Simulation summary

- barium lanthanum bismuth hydride (BaLaBiH8) (space group #5): PBEsol average first-shell bond length around the H site 2.569 angstrom